Computed values

When an In_Pd center in MoPd₂ in I4/mmm (1 out of 18) is calculated with vdW-DF3-opt1 (remark: doubtful: it includes the strain energy of another functional's geometry), the substitution energy is 0.1 eV.
We ran MS-B86bl on BaTeSe in Imm2 and found that its density of states within about 0.2 eV of the Fermi level is 0.201 states/eV per atom.
When an Al_Ge center (next to 2 Ni, 2 Pt and 6 Ti) in Ti₃Pt₂NiGe₃ in Imm2 (1 out of 12) is calculated with DFT-HSE06 (remark: doubtful: it includes the strain energy of another functional's geometry), the substitution energy is 1.0 eV.
When a Be_In center in antiperovskite Sc₃InN in Pm-3m (1 out of 8) is calculated with DFT-PBEsol, the density of states within about 0.4 eV of the Fermi level is 0.440 states/eV per atom.
We ran DFT-PBEsol on Hf₂Ti₂N₃ in P-1 and found that its density of states within about 0.4 eV of the Fermi level is 0.430 states/eV per atom.
When the (100) surface of TiRhPtAu in I-4m2 (11.9 Å film) is calculated with vdW-DF3-opt1 (remark: doubtful: it includes the strain energy of another functional's geometry), the surface energy is 2.3 J/m2.
We ran HSEsol on a (11-20)-oriented K₂CuIrH₆ surface in P-3m1 (8.4 Å thick film) and found that its ionization potential is 4.4 eV.
We ran PBEsol+SOC on Sc₂Fe₃Al in P6₃/mmc and found that its magnetic moment is 0.5 μB/atom.
We ran DFT-HSE06 on a Va_Ga⁰ center (next to 6 Mg and 3 Sc) in MgScGa in P31m (supercell of 27 atoms) and found that its density of states within about 0.4 eV of the Fermi level is 0.326 states/eV per atom.
When RbCdInI₅Br in P1 is calculated with DFT-HSE06, the electron effective mass is 0.57 m_e.
We ran DFT-PBEsol on CeHg₃ in P6₃/mmc and found that its density of states within about 0.2 eV of the Fermi level is 2.701 states/eV per atom, its spin polarisation near the Fermi level is 67.93 % and its largest spin moment on one atom is 0.722 μB.
When a Sn_Au⁰ center (10-fold site) in Au₂Cu₂Sn in I4mm (supercell of 25 atoms) is calculated with DFT-r2SCAN, the density of states within about 0.4 eV of the Fermi level is 0.278 states/eV per atom.
We ran AM05 on MgZr₉In₂ in P4/mmm and found that its density of states within about 0.4 eV of the Fermi level is 0.983 states/eV per atom.
When a Ni_Fe center in CuFeCl₃Br in P1 (1 out of 4) is calculated with TPSSh, the calculated widest gap near the Fermi level is 1.034 eV, the calculated gap between filled and empty levels is 1.034 eV, the net spin moment of the cell is 2 μB and the largest spin moment on one atom is 3.813 μB.
We ran DFT-PBEsol on a neutral Nb vacancy in a sheet of NbSe2I2 (30-atom cell) and found that its work function is 5.1 eV.
When a (11-20)-oriented TiTaCN surface in R3m (6.1 Å thick film) is calculated with DFT-r2SCAN, the mean distance to the nearest neighbour is 2.052 Å, the distance between the film's outermost nuclei is 4.689 Å and the shortest distance between two atoms is 1.994 Å.
We ran DFT-HSE06 on a (010)-oriented Cd₂HgTe₃ surface in Imm2 (13.8 Å thick film) and found that its calculated smallest direct gap is 1.492 eV.
We ran DFT-HSE06 on a Va_Si⁰ center in CaPt₂ZnSi in P4/nmm (supercell of 30 atoms) and found that its density of states within about 0.4 eV of the Fermi level is 0.355 states/eV per atom.
We ran DFT-r2SCAN on a neutral Y vacancy (site 1 of 2) in Y3GeTe2 in Immm (30-atom cell) and found that its density of states within about 0.4 eV of the Fermi level is 0.211 states/eV per atom.
We ran DFT-HSE06 on Fe₂Si in P-62m and found that its density of states within about 0.2 eV of the Fermi level is 0.219 states/eV per atom, its spin polarisation near the Fermi level is -12.34 % and its largest spin moment on one atom is 2.831 μB.
When a (010) surface slab of Sc₇Rh₂Se₂ (thickness t ≈ 14 Å (ordered-cell indices), Ir substitution at the outermost Rh sites) is calculated with vdW-DF2, the work function is 4.2 eV.
When the (001) surface of Sr4IrPd in C2/c (6.4 Å film) is calculated with DFT-HSE06, the work function is 2.4 eV.
We ran HSE03 on Se₃S in P1 and found that its hole mass (harmonic mean over directions) is 0.784 m_e.
We ran DFT-r2SCAN on a Xeᵢ⁰ center in Eu₃GaO₆ in Cmc2₁ (supercell of 40 atoms) and found that its net spin moment of the cell is 72 μB and its largest spin moment on one atom is 5.963 μB.